Ho(TeO3)Cl [Pnma] (at 300 K) was studied in DFT (r2SCAN), where its single-grain lattice thermal conductivity κl (a axis, 100 nm grain) equals 0.76 W m⁻¹ K⁻¹, its κL along b in a single 100 nm grain equals 2.3 W m⁻¹ K⁻¹ and its lattice thermal conductivity κL of an individual 100 nm crystallite along the c axis equals 1.4 W m⁻¹ K⁻¹.